formula & system & functional & remark & common logarithm of an upper bound to k in s⁻¹ at 300 °C, N$_{2}$ bath gas at 100 Pa \\
\hline
gas-phase reaction cymene → cyclo[C(C(CH3)2)CHCHC(CH3)CHCH] + H & cymene: p-cymene & a collision-limit estimate on ωB97M(2)//PBE0-D3(BJ) with Lindemann falloff & not checked against measurements & -16.4 \\